Calculated properties

Compound  System  Functional  Remark  Work function change upon coating [eV]
bare Ta(110)  ordered monolayer of the phosphonic acid C11H26NO3P (R-PO(OH)2 → RPO3H* + ½ H2, R = 11-aminoundecyl), 5.21 molecules per nm², 2 per cell  BEEF-vdW on rev-vdW-DF2 geometries  this kind of calculation missed its lab check; such changes were mostly too negative  -2.93